DFT results

Q: What does TASK on r²SCAN geometries give for AlSb (F-43m) with Si on 1.56% of the Sb sites (2.7×10²⁰ cm⁻³) (periodic array of neutral dopants, at the undoped r2SCAN+rVV10 lattice, no spin-orbit coupling) (remark: the same calculation in HSE06 missed its lab check)?
A: The calculated carrier-induced bandgap shift at matched hole density (undoped host, uniform neutralising background) is 0.010 eV, the optical effective mass m*_opt of the dopant-free host with as many holes and a uniform neutralizing background is 0.395 m₀ and the unscreened intraband plasma energy ħω_p of the undoped host cell charged with an equal number of holes in jellium is 0.967 eV.

Task: estimate the r2SCAN result for the P-4m2 phase of GaAlAs2 with cadmium substituted for 6.25% of its aluminum atoms (6.8×10²⁰ dopants per cm³) (long-range-ordered alloy, regularly spaced neutral dopants, constrained to the pristine r2SCAN cell, no SO coupling) (remark: the same calculation in HSE06 missed its lab check).
Answer: calculated carrier-induced bandgap shift at matched hole density (undoped host, uniform neutralising background) 0.013 eV, increase in the absorption threshold energy on adding the same number of holes to the undoped host in jellium 0.275 eV, optical effective mass m*_opt of the dopant-free host with as many holes and a uniform neutralizing background 0.486 m₀ and unscreened intraband plasma energy ħω_p of the undoped host cell charged with an equal number of holes in jellium 1.39 eV

Q: What does TASK on r²SCAN geometries give for Zn2SnO4 (P4122), with 6.25% of Zn replaced by Sb (1.5 × 10^21 cm^-3) (uncharged dopants in a regular array, each next to 4 oxygen atoms, r2SCAN lattice as before doping, point symmetry 2 at the dopant, SOC ignored) (remark: the same calculation in HSE06 missed its lab check)?
A: The calculated bandgap shift of the undoped host with the same number of added electrons and a uniform compensating background is -0.055 eV, the increase in the optical gap ΔE_g,opt (undoped host, equal electron density in jellium) is 1.244 eV, the optical effective mass m*_opt of the dopant-free host with as many extra electrons and a uniform neutralizing background is 0.481 m₀ and the bare plasma energy of the jellium-doped host at the same electron density is 2.10 eV.

Task: estimate the HSE06 on r²SCAN geometries result for AlP (F-43m) with Be on 6.25% of the Al sites (1.5×10²¹ cm⁻³) (periodic array of neutral dopants, at the undoped r2SCAN lattice, no spin-orbit coupling) (remark: this method missed its lab check).
Answer: calculated carrier-induced bandgap shift at matched hole density (undoped host, uniform neutralising background) 0.023 eV, optical effective mass m*_opt of the dopant-free host with as many holes and a uniform neutralizing background 0.637 m₀ and unscreened intraband plasma energy ħω_p of the undoped host cell charged with an equal number of holes in jellium 1.81 eV

Task: estimate the HSE06 on r²SCAN geometries result for Mg-substituted AlP (F-43m, 3.12% Mg occupancy on the Al site, 7.6×10²⁰ cm⁻³) (periodic charge-neutral doping, pristine r2SCAN lattice constants, SOC not included) (remark: this method missed its lab check).
Answer: calculated carrier-induced bandgap shift at matched hole density (undoped host, uniform neutralising background) 0.005 eV, optical effective mass m*_opt of the dopant-free host with as many holes and a uniform neutralizing background 0.613 m₀ and unscreened intraband plasma energy ħω_p of the undoped host cell charged with an equal number of holes in jellium 1.31 eV

Task: estimate the r2SCAN result for MgZnO2:H (space group Pmc2₁) with H substituting 6.25% of O, [H_O] = 2.6×10²¹ cm⁻³ (ordered alloy, periodic array of neutral dopants, site beside 2 Mg and 2 Zn, at the undoped r2SCAN lattice, site symmetry m, no spin-orbit coupling) (remark: the same calculation in HSE06 missed its lab check; another form is close in energy, and other methods may prefer it).
Answer: calculated bandgap shift of the undoped host with the same number of added electrons and a uniform compensating background -0.062 eV, increase in the optical gap ΔE_g,opt (undoped host, equal electron density in jellium) 1.539 eV, optical effective mass m*_opt of the dopant-free host with as many extra electrons and a uniform neutralizing background 0.599 m₀ and bare plasma energy of the jellium-doped host at the same electron density 2.47 eV

Task: estimate the LAK on r²SCAN geometries result for InAlP2 (P-4m2) with Te on 6.25% of the P sites (1.4×10²¹ cm⁻³) (ordered alloy, periodic array of neutral dopants, at the undoped r2SCAN lattice, no spin-orbit coupling) (remark: the same calculation in HSE06 missed its lab check).
Answer: calculated bandgap shift of the undoped host with the same number of added electrons and a uniform compensating background 0.000 eV

Task: estimate the r2SCAN result for Hf_Ga-substituted α-Ga2O3 (R-3c) at an Hf fraction of 1.56% on the Ga site, 6.5×10²⁰ cm⁻³ (periodic charge-neutral doping, pristine r2SCAN lattice constants, SOC not included) (remark: the same calculation in HSE06 missed its lab check).
Answer: calculated bandgap shift of the undoped host with the same number of added electrons and a uniform compensating background -0.009 eV, optical effective mass m*_opt of the dopant-free host with as many extra electrons and a uniform neutralizing background 0.373 m₀ and bare plasma energy of the jellium-doped host at the same electron density 1.55 eV

Task: estimate the r2SCAN result for cubic SrTiO3 (Pm-3m) with Cl on 1.23% of the O sites (6.2×10²⁰ cm⁻³) (periodic array of neutral dopants, at the undoped r2SCAN lattice, no spin-orbit coupling) (remark: the same calculation in HSE06 missed its lab check; forms that distort the whole host were lower).
Answer: calculated bandgap shift of the undoped host with the same number of added electrons and a uniform compensating background 0.052 eV, optical effective mass m*_opt of the dopant-free host with as many extra electrons and a uniform neutralizing background 0.717 m₀ and bare plasma energy of the jellium-doped host at the same electron density 1.09 eV

Q: What does r2SCAN give for F-43m InP with [Ca_In] = 1.2×10²¹ cm⁻³ (6.25% of In sites) (periodic impurity array (q = 0), undoped r2SCAN+rVV10 latt. params., w/o SOC) (remark: the same calculation in HSE06 missed its lab check)?
A: The calculated carrier-induced bandgap shift at matched hole density (undoped host, uniform neutralising background) is 0.024 eV, the increase in the absorption threshold energy on adding the same number of holes to the undoped host in jellium is 0.541 eV, the optical effective mass m*_opt of the dopant-free host with as many holes and a uniform neutralizing background is 0.547 m₀ and the unscreened intraband plasma energy ħω_p of the undoped host cell charged with an equal number of holes in jellium is 1.76 eV.

Task: estimate the LAK on r²SCAN geometries result for F-43m 3C-SiC with 1.56% Se occupancy of the C site (7.6×10²⁰ cm⁻³) (periodic charge-neutral doping, pristine r2SCAN lattice constants, SOC not included) (remark: the same calculation in HSE06 missed its lab check).
Answer: calculated bandgap shift of the undoped host with the same number of added electrons and a uniform compensating background -0.051 eV, optical effective mass m*_opt of the dopant-free host with as many extra electrons and a uniform neutralizing background 0.377 m₀ and bare plasma energy of the jellium-doped host at the same electron density 2.35 eV

Q: What does LAK on r²SCAN geometries give for InGaZnO4 (space group R3m) doped with 1.4×10²¹ cm⁻³ La on 11.1% of the Zn sites (ordered uncharged dopants in a crystal with separate gallium and zinc layers, r2SCAN-optimized lattice of the undoped material, spin-orbit effects ignored) (remark: the same calculation in HSE06 missed its lab check)?
A: The calculated bandgap shift of the undoped host with the same number of added electrons and a uniform compensating background is 0.017 eV, the increase in the optical gap ΔE_g,opt (undoped host, equal electron density in jellium) is 1.343 eV, the optical effective mass m*_opt of the dopant-free host with as many extra electrons and a uniform neutralizing background is 0.465 m₀ and the bare plasma energy of the jellium-doped host at the same electron density is 2.01 eV.